When a Cl atom (bonded to Si; accepting an H bond from O) of intact adsorbed Si(nPr)Cl3 on hydroxylated m-ZrO2(-111) at a bridging OH coverage of 4.5 nm⁻² (at a coverage of 0.75/nm²) is calculated with r2SCAN ΔSCF on r2SCAN+rVV10 geometries (remark: not checked against measurements; partly dissociated, with a bond stretched by over 18%; at best metastable, as a reacted form is lower; a bond of the surface opens), the core-level Cl 2p3/2 binding-energy shift relative to Cl bonded to Si in gaseous Si(nPr)Cl3 is -3.11 eV, the initial-state part of the Cl 2p3/2 shift (relative to Cl bonded to Si in gaseous Si(nPr)Cl3) is -1.58 eV and the final-state (screening) part of the Cl 2p3/2 shift (relative to Cl bonded to Si in gaseous Si(nPr)Cl3) is -1.53 eV.

We ran r2SCAN+rVV10//rev-vdW-DF2 on the surface step CH3NCH2* → CH3N* + CH2* on aluminum/copper-terminated θ-CuAl2(101) (remark: the same calculation in rev-vdW-DF2 missed its lab check) and found that its forward barrier E_a,fwd, referenced to the adsorbed reactant is 1.51 eV and its E_TS − E(gas-phase reactant) is -0.27 eV.